Computed values

LiNbRhIn [F-43m] by HSE06 hybrid DFT => Hill-averaged shear modulus GH 74.15 GPa, VRH Young's modulus 191.9 GPa, elastic constant C11 224.3 GPa, elastic constant C12 120.7 GPa, elastic constant C44 94.28 GPa, νH 0.294
YGaI4 [C2/m, no. 12], point defect O_i^×, 36-site supercell, all Δμ = 0 relative to the elemental phases by DFT-LDA (remark: doubtful: it includes the strain energy of another functional's geometry) => defect formation energy -2.23 eV
Mg5Cd3S8 [P-4, no. 81], point defect Mg_Cd^× (site 2 of 2), calculated in a cell of 32 atoms by MVS => calculated largest energy gap near the Fermi level 3.602 eV, calculated energy separation between the highest filled and lowest empty states 3.602 eV
CaHg2 (11-20) [P6/mmm, no. 191], 4.9 Å slab by BLYP => specific surface energy 0.62 J m⁻²